First-principles data

formula & symmetry & case & functional & remark & result \\
\hline
Hf3Hg4C2 & P-3m1 & - & DFT (r2SCAN) & - & formation energy -0.6 eV per atom \\
BAs3O6 & P1 & - & hybrid DFT (HSE06) & - & theoretical direct band gap 5.59 eV; theoretical band gap including spin-orbit coupling 5.59 eV; ρ_calc 2.75 g/cm^3; energy relative to competing phases 21 meV atom⁻¹ \\
CuZn2AlS4 & I-42m & P on S's site & the study of a defect (r2SCAN, against HSE06's band edges) & - & defect formation enthalpy at mid-gap EF under the growth conditions most favourable to the defect 0.80 eV \\
NaMn2FeO6 & Pnma & - & r2SCAN+U & - & bulk modulus 151 GPa \\
Ag2Ga2TeSe3 & C2 & - & HSE06 with spin-orbit coupling & - & difference between the direct and fundamental band gaps (HSE06+SOC) 0.00 eV; SOC-induced band gap narrowing (HSE06) 0.10 eV \\
MgSc2Se4 (magnesium scandium selenide) & P6122 & - & DFT (r2SCAN) & - & net spin moment 0.0 Bohr magnetons per atom \\
K3MoO5 & P-3m1 & - & r2SCAN+U & - & ρ_calc 2.76 g/cm^3; energy relative to competing phases 71 meV atom⁻¹ \\
NiAu2F12 & R-3 & - & r2SCAN+rVV10 & the magnetic order is undecided & largest atomic magnetic moment 1.68 μ_B; μ_0M_s 0.13 T; min(E_non-FM) − EFM 0.0 meV per magnetic atom \\
BaCu2O2 & I41/amd & - & DFT (r2SCAN) & - & area-averaged γ of the equilibrium crystal shape (ECS) 0.71 J m-2; area fraction of the dominant facet family in the Wulff shape 35 %; flatness of the equilibrium crystal habit 1; degree of elongation of the equilibrium particle shape 1.03; Wulff shape sphericity Ψ 0.94; formation energy of a 5 nm nanoparticle -1.401 eV per atom \\
MgV2O6 (magnesium metavanadate) & P-31m & - & DD-RSH-CAM & - & theoretical VBM–CBM gap 3.5 eV \\
A15 Nb3Pt(321) & - & - & DFT (r2SCAN) & - & surface formation energy 2.6 J m-2 \\
Ge2Sb2O9 & C2/c & - & DFT (r2SCAN) & - & hole self-trapping energy 0.64 eV; hole polaron level above the VBM 1.52 eV \\
PtGaSe & P213 & - & r2SCAN+rVV10 & - & bulk modulus 126 GPa \\
Cd3InSbTe3 & R3m & - & hybrid DFT (HSE06) & - & theoretical direct band gap 0.99 eV; theoretical band gap including spin-orbit coupling 0.73 eV \\
DyPaO4 & I41/amd & - & DFT (r2SCAN) & - & ρ_calc 9.87 g/cm^3; energy relative to competing phases -168 meV atom⁻¹ \\
Ba4Nb6O13 & I4mm & - & DFT (r2SCAN) & - & shear modulus G 88 GPa; E 224 GPa \\